{"formula": "interstitial N in the Ru(10-11) subsurface", "case": "3 N adatoms per cell (4.5 nm⁻²), the most weakly bound one moved to its preferred site between 2.15 and 4.3 Å deep while the rest remain adsorbed", "xc": "rev-vdW-DF2", "remark": "this method missed its lab check on pure metals", "energy relative to N on the surface [eV]": 2.39}
{"formula": "subsurface interstitial N under the Si-terminated hexagonal MoSi2(10-11) surface", "case": "the most weakly bound atom of an adsorbed layer of 9.8 N atoms/nm² (7 per cell), with the others left on the surface, most stable site 2.15 to 4.3 Å deep", "xc": "rev-vdW-DF2", "remark": "this method missed its lab check on pure metals; the layer reconstructs the surface, and other reconstructions may be lower; a whole plane shifted sideways, so it may depend on the slab's size", "energy relative to N on the surface [eV]": 2.27}
{"formula": "interstitially dissolved N in the subsurface region of RhAl(110) terminated by Al and Rh", "case": "N coverage 5.3 atoms/nm² (4 per cell), most weakly bound atom at its most stable subsurface site within 2.15 Å of the surface, the rest staying adsorbed", "xc": "RPBE on rescaled rev-vdW-DF2 geometries", "remark": "the same calculation in rev-vdW-DF2 missed its lab check on pure metals; reference state: metastable, as a structure with two adatoms bonded lies lower", "energy relative to N on the surface [eV]": 1.18}
{"formula": "interstitial nitrogen beneath the stepped Mo(321) surface", "case": "3 N adatoms per cell (5.4 nm⁻²), the most weakly bound one moved to its preferred site between 2.15 and 4.3 Å deep while the rest remain adsorbed", "xc": "rev-vdW-DF2", "remark": "this method missed its lab check on pure metals; a whole plane shifted sideways, so it may depend on the slab's size", "energy relative to N on the surface [eV]": 1.60}